Sr2NiSn3 (Fmmm) by r2SCAN meta-GGA -> absorptive part of the interband relative permittivity at 3 eV 10, absorptive part of the interband relative permittivity at 5 eV 5.9
Cs2LiYBr6 (R-3m) by r²SCAN+rVV10 -> d_NN(Li–Br) 2.69 angstrom, d_NN(Y–Br) 2.76 angstrom, d_NN(Cs–Br) 3.86 angstrom
Pd4Pt4Al (I4/mmm) by r2SCAN meta-GGA -> bulk modulus B_0 220 GPa
Rh3GaAl2 (P4/mmm) by r2SCAN meta-GGA -> ρλ along the worst axis 18.4 ×10⁻¹⁶ Ω m²
Rb2SbBr5 (I4mm) by r²SCAN+rVV10 -> calculated minimum direct energy gap 3.14 eV, bandgap calculated with spin–orbit coupling (SOC) 2.76 eV
Ta2NbGa (P4/mmm) by r2SCAN meta-GGA -> volume-normalized absorption cross section of a small nanosphere in water (400–700 nm) 10 μm²/μm³, volume-normalized absorption cross section of a small nanosphere in water (700–1350 nm) 3.7 μm²/μm³
Mn3RuS6 (R-3) by r2SCAN meta-GGA -> V/N 17.2 Å³ per atom
La4Te2S3 (Cmce) by r²SCAN+rVV10 -> number of electrons in occupied 5d states per La atom 2.0, number of electrons in occupied 4f states per La atom 0.2, La 4f-band center vs. E_F (occupied states) -2.84 eV, number of electrons in occupied 5s states per Te atom 1.7, Te 5s-band center vs. E_F (occupied states) -11.80 eV, number of electrons in occupied 5p states per Te atom 4.4
Ti2Zn2In (Cmmm) by r2SCAN meta-GGA -> EFG V_zz (Ti) -3.96 ×10²¹ V/m², titanium electric field gradient (EFG) asymmetry parameter 0.55, magnitude of C_Q(Ti) 23.7 MHz, highest-frequency Ti NQR line 4.91 MHz, EFG V_zz (Zn) 3.80 ×10²¹ V/m², zinc electric field gradient (EFG) asymmetry parameter 0.70
BaZnSnS4 (Fdd2) by r²SCAN+rVV10 -> m_e* 0.67 m0
C5H7Cl4N2Sb (P2_1/c) by r²SCAN+rVV10 -> d_NN(N–H) 1.01 angstrom, d_NN(C–H) 1.08 angstrom, d_NN(C–N) 1.33 angstrom, d_NN(H–Cl) 2.26 angstrom, d_NN(Sb–Cl) 2.40 angstrom
NaMnBi (P4/nmm) by r²SCAN+rVV10 -> conduction-band effective mass parallel to the ab plane 1.1 m0, electron effective mass along the c axis 1.1 m0